Simulation summary

With DFT-LDA, we obtain for a 2D slab of SbNbTe4 a density of states within about 0.2 eV of the Fermi level of 0.586 states/eV per atom.